Substitutional C on the S site in Ge4SeS3 (space group P-1) (chemically ordered alloy, 2i site, 3 Ge neighbors, mean bond length 2.43 Å) was studied in HSE06, where its r_min(C–S), charge state q = +4 equals 1.76 Å, its Δr(C) from the lattice site, q = +4 equals 3.20 Å, its r_min(C–Ge), charge state q = 0 equals 1.82 Å, its Δr(C) from the lattice site, q = 0 equals 0.52 Å, its r_min(C–Ge), charge state q = -1 equals 1.98 Å and its Δr(C) from the lattice site, q = -1 equals 0.29 Å.